Calculated properties

compound & system & functional & result \\
\hline
transition state of the gas-phase protolysis MoH2Cp2 + CH3CH2OH → MoH(CH3CH2O)Cp2 + H2 & singlet reaction channel & ωB97X-D3(BJ) & length of the forming H–H bond 0.96 angstrom; Mayer bond-order index for the developing H-H bond 0.58 \\
the gas-phase protolysis SiHCl3 + CH3CH2OH → SiCl3OCH2CH3 + H2 & - & ωB97X-D3(BJ) & second-product H–H separation for the newly formed bond 0.76 angstrom; Mayer bond order (MBO) of the H–H bond formed in the second product 1.00 \\